[DFT-r2SCAN] GaAl2PAs2 (001) surface (Immm, no. 71), 11.3 Å thick: mean nearest-neighbour (NN) spacing = 2.494 Å, extent of the slab's atomic coordinates along the surface normal = 9.628 Å, shortest interatomic distance d_min = 2.356 Å
[DFT-HSE06] Mg5S3TeSe (Imm2, no. 44): computed band gap E_g = 1.63 eV
[DFT-HSE06] 1T-HfSe2 (P-3m1), Mo substituting for Hf, 1 in 9: computed largest eigenvalue gap in the neighborhood of the Fermi level = 0.924 eV, computed ε(lowest unoccupied) − ε(highest occupied) = 0.000 eV, M_tot per cell = 2 μB, maximum atom-resolved spin moment = 2.064 μB [experimental value: undoped HfSe2 (CdI2 type, P-3m1): band gap 1.13 eV (indirect, optical absorption)]
[PET-OMat-S (machine-learned potential)] Ni5Ge3 (P63/mcm, no. 193), neutral Ni self-interstitial, 32-atom supercell, Ni-rich conditions: formation energy E_f = -0.09 eV
[WC] SrLa5Ag6 (Cmmm): density of states within about 0.4 eV of the Fermi energy = 1.004 states/eV per atom
[DFT-r2SCAN] TiPt4S3Se7 (P3m1), neutral Se-on-S antisite (site 3 of 3), 45-atom cell (remark: doubtful: the average over energy may be far from the value at the Fermi level itself, and can even change the other way): density of states within about 0.4 eV of the Fermi energy = 0.203 states/eV per atom
[DFT (LDA)] CaAlSiH (11-20) surface (P3m1, no. 156), 4.1 Å thick (remark: doubtful: it includes the strain energy of another functional's geometry): surface energy per unit area = 1.13 J m-2
[DFT (LDA)] chalcopyrite AgGaTe2: computed largest eigenvalue gap in the neighborhood of the Fermi level = 0.214 eV, computed ε(lowest unoccupied) − ε(highest occupied) = 0.214 eV [experimental value: band gap 1.32 eV (chalcopyrite, 300 K)]